Formula  Symmetry  System  Functional  Remark  Result
CuInAl4O8  F-43m, no. 216  neutral Al antisite on the In site, supercell size: 56 atoms  HISS  -  computed gap between filled and empty levels 2.553 eV
(11-20) Y2PdAs2 surface  P6_3mc, no. 186  slab thickness = 6.4 Å  PBEsol  -  surface energy 1.44 J/m2
V4AgS8  I-4m2, no. 119  -  MACE-MPA-0 (machine-learned potential)  -  volume 18.4 Å³/atom
K3In2Br5  I4/mmm, no. 139  neutral K vacancy (site 1 of 2), supercell size: 30 atoms  r2SCAN  -  mean outward shift of the defect site's first shell of neighbours 0.024 Å; largest shift of a host atom 0.296 Å
TiCuSb  I4/mmm  (001) surface, 6.7 Å film  LDA  -  work function 3.97 eV
Zr2Te  C2/m  neutral Te vacancy (site 2 of 2), 36-atom cell  r²SCAN+SOC  -  density of states within about 0.4 eV of the Fermi level 0.741 states/eV per atom
(001) BaMgO2 surface  Pnma, no. 62  slab thickness = 18.0 Å  HSE06  -  computed smallest direct gap 4.344 eV
Pt5Zn  P4/mmm, no. 123  -  PBEsol  without LO-TO splitting  highest zone-center phonon 215 cm-1
Pb2SnSSe2  P-3m1  -  r2SCAN  doubtful: the gap is so narrow that the bands may be inverted  hole mass (harmonic mean over directions) 0.099 m_e
BaNb4O6  P4/mmm, no. 123  Sr atom occupying a Ba lattice site, 1 out of 4  r²SCAN+SOC  doubtful: it includes the strain energy of another functional's geometry  substitution energy 0.29 eV
Ni2CuSn  P4/mmm, no. 123  neutral Ni vacancy, 32-atom cell, chemical potentials of the pure elements  LDA  doubtful: it includes the strain energy of another functional's geometry  formation energy 1.09 eV
Mg2CdZn2O5  R-3m, no. 166  neutral H interstitial defect, 40-atom cell, chemical potentials of the pure elements  r2SCAN  -  formation energy 2.36 eV
(101) Mn3B2 surface  P4/mbm, no. 127  slab thickness = 3.8 Å  HISS  -  computed band gap 0.00 eV
Ti7Nb3Ga3Sb3  P-62m, no. 189  neutral Ti vacancy (15-fold site), supercell size: 32 atoms  r²SCAN+SOC  -  density of states within about 0.4 eV of the Fermi level 0.752 states/eV per atom
(010) BaMg5Pt2 surface  Immm, no. 71  slab thickness = 8.2 Å  r²SCAN+SOC  -  surface energy 0.77 J/m2
Mn2CoAl  F-43m  -  PBEsol+DMFT  -  largest lasting moment of a d shell in the paramagnet 3.165 μB; largest instantaneous moment of a d shell 3.420 μB
(11-20) LaAuO surface  R-3m, no. 166  slab thickness = 4.1 Å  PBEsol  -  ionization potential 4.00 eV
Y6Cu2Zn3Ag  I4mm  -  r2SCAN  -  volume 22.2 Å³/atom
(001) ZrMnGe surface  I4/mmm, no. 139  slab thickness = 13.5 Å  r²SCAN+rVV10  -  density of states within about 0.2 eV of the Fermi level 0.557 states/eV per atom; spin polarisation near the Fermi level -5.54 %; largest spin moment on one atom 3.564 μB
Li2BeGe  Imm2, no. 44  -  HSEsol  -  computed band gap 0.60 eV
La4Ti2N4Te3S  Amm2, no. 38  -  PBEsol  -  volume 19.9 Å³/atom
Cs2SeF2Cl4  I4/mmm, no. 139  Sb atom occupying a Se lattice site, 1 out of 4  DD-PBE0  doubtful  computed widest gap near the Fermi level 2.614 eV
K3ScTa2O9  P-3m1  Zr substituting for Ta, 1 in 6  r²SCAN+SOC  -  density of states within about 0.4 eV of the Fermi level 0.627 states/eV per atom
(001) InHBr surface  C2/m, no. 12  slab thickness = 13.4 Å  PBEsol  -  distance between the film's outermost nuclei 11.50 Å; shortest distance between two atoms 0.763 Å
Co2AlGa  Fm-3m, no. 225  -  r2SCAN  -  volume 11.4 Å³/atom
Mn5Si  P4/mmm, no. 123  -  MACE-MPA-0 (machine-learned potential)  -  formation energy -0.19 eV/atom
Al5P2As3  Imm2  -  GFN1-xTB (tight binding)  -  volume 21.5 Å³/atom
C16 Al2Cu  -  Na atom occupying an Al lattice site, 3.12% Na-doped  r2SCAN  doubtful  density of states within about 0.4 eV of the Fermi level 0.338 states/eV per atom
Sc6ZnIn  P4/mmm, no. 123  neutral Sc vacancy (next to 4 In and 8 Sc), 32-atom cell, chemical potentials of the pure elements  GAM  doubtful: it includes the strain energy of another functional's geometry  formation energy 2.48 eV
GaAl4B3P8  Cm, no. 8  neutral P vacancy (site 5 of 6), supercell size: 32 atoms  LDA  doubtful  net spin moment of the cell 0.173 μB; largest spin moment on one atom 0.090 μB
(010) CsZnInP2 surface  C2/m, no. 12  slab thickness = 4.2 Å  HSE06  -  mean distance to the nearest neighbour 2.569 Å; distance between the film's outermost nuclei 3.175 Å; shortest distance between two atoms 2.303 Å
MnFe3PtNi3  Imm2, no. 44  -  MACE-MPA-0 (machine-learned potential)  -  shear modulus (Hill average) 83.90 GPa; Young's modulus (Hill average) 216.3 GPa; Poisson's ratio (Hill average) 0.289; longitudinal speed of sound in a polycrystal 5.299 km/s; transverse speed of sound in a polycrystal 2.887 km/s; elastic Debye temperature 416.0 K